Compound, System, Method, γ_surf [J/m^2]
pyrophanite (manganese(II) titanate), (0001) surface plane, r²SCAN, 0.9